DFT results

compound; system; method; remark; result
bare TiN(100); "MoO2Cl2 adsorbed on a full inhibitor layer of benzotriazole (bound by benzotriazole → C6H4N3* + ½ H2; 5.0 per nm²), 1.78 nm² cell"; r2SCAN+rVV10; its electronic state is in doubt; "shortest distance from the molecule's O to an inhibitor's H 2.50 Å; height of the precursor's Mo above the undisturbed layer's top heavy atom 2.9 Å; net Bader charge of the adsorbed molecule -0.27 e"
amorphous Si3N4 surface with 4.3 NH2 nm⁻² and 4.3 NH nm⁻²; "Mo(CO)6 adsorbed on a full inhibitor layer of butanoic acid (bound by nPrCOOH + NH2* → C4H7O2* + NH3; 4.3 per nm²), 1.16 nm² of surface per supercell"; r2SCAN+rVV10; "one patch of a glass that a learned potential made; the slab has a lower form"; "shortest distance from the molecule's O to an inhibitor's H 2.45 Å; height of the precursor's Mo above the undisturbed layer's top heavy atom 1.2 Å; net Bader charge of the adsorbed molecule -0.02 e"
a-HfO2 (6.7 OH/nm²); "tetrakis(tert-butoxo)hafnium adsorbed on a full inhibitor layer of butylphosphonic acid (bound by BuPO3H2 + OH* → PC4H10O3* + H2O; 3.3 per nm²), less one molecule per cell,, 1.19 nm² of surface per supercell"; r2SCAN+rVV10; "crowded by its periodic images; one patch of a glass that a learned potential made"; "shortest distance from the molecule's O to an inhibitor's H 1.83 Å; height of the precursor's Hf above the undisturbed layer's top heavy atom 0.3 Å; net Bader charge of the adsorbed molecule 0.05 e"
hydroxylated (-111) surface of monoclinic ZrO2, with 4.5 bridging OH groups per nm²; "tricarbonyl(trimethylenemethane)ruthenium adsorbed on a full inhibitor layer of butanal (bound by butanal + H* → C4H9O*; 3.0 per nm²), 1.33 nm² of surface per supercell"; r2SCAN+rVV10; -; "shortest distance from the molecule's O to an inhibitor's H 2.44 Å; height of the precursor's Ru above the undisturbed layer's top heavy atom 0.9 Å; net Bader charge of the adsorbed molecule -0.02 e"